Computed values

Crystal	Space group	Case	Method	Remark	Result
ordered W0.75Mo0.25S2	Pmm2	As_S (site 1 of 4), 1 in 16	PET-OMat-S+D3(BJ) (machine-learned potential)	-	energy of substitution 1.74 eV
ZnTl2ICl3	P21	-	DFT-PBE	-	V/N 35.2 A^3/atom
Si5C3Ge2	C2	(100) facet, 11.4 Å film	DFT (LDA)	doubtful: it includes the strain energy of another functional's geometry	surface energy σ 1.99 J/m2
WTi3Si8	Pm	-	DFT (r2SCAN)	-	average DOS within approximately ±0.4 eV of the Fermi level 0.385 states/eV per atom
MoB4	Immm	neutral V_Mo, 25-atom cell	DFT-PBEsol	-	average DOS within approximately ±0.4 eV of the Fermi level 0.195 states/eV per atom
SnHfSi2O8	Immm	-	DFT-PBEsol	-	V/N 10.0 A^3/atom
ordered Sc0.6In0.4N	Immm	-	DFT-PBE	doubtful	m_e* 0.47 m_0
orthorhombic NiGe	Pnma	(010) facet, 5.1 Å film	PET-OMat-S (machine-learned potential)	-	surface energy σ 1.33 J/m2
tetragonal SnP	-	(100) facet, 9.7 Å film	DFT-PBE	-	electron work function 4.87 eV
ordered SnS0.5Se1.5	P21/m	two-dimensional (2D) nanosheet, 1 layer	PBE+D3(BJ)	-	cleaving energy 0.35 J/m2
FeB-type TiSi	Pnma	(100) facet, 13.1 Å film	DFT-PBEsol	-	average DOS within approximately ±0.2 eV of the Fermi level 0.556 states/eV per atom
ordered Sn1.5Si1.5N4	Pm	neutral Si_Sn (site 2 of 3), 28-atom cell, from the pure elements	rev-vdW-DF2	-	formation enthalpy -4.11 eV
SnCdPAs	R3m	(11-20) facet, 8.5 Å film	DFT-PBE	-	ionization potential 4.89 eV
Ga2InP3	Imm2	(010) facet, 5.9 Å film	HSE06@PBE	-	ionization potential 5.76 eV
NiCoAs2	Pnnm	(001) facet, 7.2 Å film	DFT-PBE	-	average DOS within approximately ±0.4 eV of the Fermi level 0.670 states/eV per atom
Al2NP	C222	Se_P, under +0.8% of biaxial strain in the (110) plane (on the ordered crystal's own axes), 1 in 8	DFT-PBE	-	lattice constant a 4.934 Å; unit cell dimension b 4.993 Å; cell parameter along the c axis 4.954 Å; average bond length at the dopant site (4 nearest neighbors) 2.435 Å; relative change in mean atomic volume 0.331 %